First-principles data

VSiSb (P4/nmm), neutral N interstitial, 24-atom cell, from the pure elements
functional: HSE06
remark: doubtful: it includes the strain energy of another functional's geometry
E_form: 2.31 eV

HgS3Zn2(11-20) surface (R3m), 7.8 Å film
functional: HSE06
surface energy σ: 0.27 J/m^2

S2SnSr(100) surface (Pmn21), 10.4 Å film
functional: WC
remark: doubtful
surface energy σ: 0.76 J/m^2

Ni2RhSc3Sn3(10-10) surface (P-62m), 12.6 Å film
functional: r²SCAN+rVV10
surface energy σ: 1.83 J/m^2